Calculations on triclinic C$_8$H$_9$NTe (space group P$\bar{1}$) with r²SCAN+D3(BJ) yield a mean electron mass of 1.12 m_e.
With HSE06+D3, we obtain for monoclinic POF (space group P2$_1$) (under uniaxial strain of +1.2% in the [001] direction) a mean electron mass of 1.31 m_e.
With PET-OMat-S+D3(BJ) (machine-learned potential), we obtain for trigonal Al$_2$In$_4$NAs$_5$ (space group P3m1) an elastic constant C44 of 22.57 GPa, a Poisson's ratio (Hill average) of 0.312, a longitudinal speed of sound in a polycrystal of 4.414 km/s, a transverse speed of sound in a polycrystal of 2.307 km/s and an elastic Debye temperature of 265.5 K.
With HSE06+D3(BJ), we obtain for trigonal NbZr$_2$Hf$_2$S$_{10}$ (space group P3m1) a density of states within about 0.4 eV of the Fermi level of 0.127 states/eV per atom.
With DFT (r2SCAN), we obtain for Sc3Hf2TaCo6 (space group Cmmm) a volume of 15.5 Å³/atom.
With DFT (LDA), we obtain for tetragonal AlNi$_2$ (space group I4/mmm) a bulk modulus of 203 GPa.
With hybrid DFT (HSE06), we obtain for trigonal NaKCsSb (space group P$\bar{3}$m1) a calculated band gap of 1.09 eV.
Calculations on orthorhombic W$_3$NbS$_4$Se$_4$ (space group Imm2) (under uniaxial strain of +1% in the [001] direction) with r²SCAN+D3(BJ) yield a density of states within about 0.4 eV of the Fermi level of 0.285 states/eV per atom, an energy relative to the unstrained cell of 1.260 meV/atom and a uniaxial stress, positive in tension of 1.957 GPa.
With DFT (LDA), we obtain for trigonal Zn$_2$TlRbP$_2$ (space group P$\bar{3}$m1) an elastic constant C33 of 60.47 GPa, an elastic constant C44 of 21.01 GPa, a Poisson's ratio (Hill average) of 0.253, a longitudinal speed of sound in a polycrystal of 3.912 km/s, a transverse speed of sound in a polycrystal of 2.251 km/s and an elastic Debye temperature of 261.7 K.
Calculations on hexagonal GdCsTe$_2$ (space group P6$_3$/mmc) with SOGGA yield a volume of 37.9 Å³/atom.
Calculations on BaCa2NP (space group P4/mmm) with hybrid DFT (HSE06) yield a calculated band gap of 0.49 eV.
Calculations on rhombohedral BiSnPd (space group R$\bar{3}$m) with rVV10 yield an energy of formation of -0.26 eV/atom.